First-principles data

| compound | symmetry | method | lowest optical phonon at the zone centre (negative if imaginary) [cm⁻¹] |
|---|---|---|---|
| InSc2YN4 | I4/mmm, tetragonal | GGA-PBEsol | 116.4 |